| Crystal | Functional | First-electron relaxation energy [eV] | Binding energy [eV] |
|---|---|---|---|
| four-coordinate vacancy in polar HfO2 at a relative chemical potential Δμ(O) of −4 eV | r2SCAN (Freysoldt) | 1.16 | 0.000 |